{"compound": "tantalum diffusion along the CSL heterointerface of Ru(0001) and N-terminated TiN(111)", "system": "16:13 coincidence cell, rotation angle 13.9°, TiN strained by 0.3% and 0.3%", "method": "DFT (r2SCAN)", "remark": "this method missed its lab check; an idealized interface", "migration barrier of the pair of substitutional Ta and a vacancy on Ru sites (along [2-1-10]) [eV]": 2.66, "migration barrier of the pair of substitutional Ta and a vacancy on Ru sites (along [01-10]) [eV]": 2.66}